First-principles data

porous methylated silica glass (SiCOH) containing two CH3 groups per three Si (modeled by Si27C18O45H54), reaction Si-CH3 + CH3OH → Si-OCH3 + CH4 of one molecule with one Si-CH3 bond, attack at the Si of one SiO3C1 unit, 1.84 Å bond picked for low saddle-point energy, leaving C attached to 3 H and 1 Si at 111°, 111° and 112° to this bond
functional: rev-vdW-DF2 on r2SCAN+rVV10 geometries
remark: barely checked against measurements; the glass is a bond-switching model; probably about 0.2 eV too low, to judge by coupled cluster on molecules
energy of the transition state with respect to the separated reactants (free molecule and glass): 1.45 eV
transition-state energy above the molecule's lowest state beside the bond: 2.01 eV

a-SiO2 with a free-OH surface coverage of 1.4 groups/nm², etch step (*O)3Si(OH) + H2O(g) → (*O)2Si(OH)2 + *OH (H2O breaking the Si-O back bond), Si site with initial Si-O bond lengths of 1.62, 1.64, 1.64 and 1.66 Å, cleavage of the 1.66 Å bond, 1.45 nm² surface cell
functional: HSE06-D3(BJ)//r2SCAN+rVV10 with a ωB97M-V cluster correction
remark: r2SCAN+rVV10 missed its lab check on barriers; a higher saddle may lie on the way; one patch of a glass that a learned potential made; one site of one small amorphous model; other bonds change too; the barrier may be largely the molecule's release from another site; the surface is metastable, as it has a lower form
ΔETS vs. isolated reactants: 0.07 eV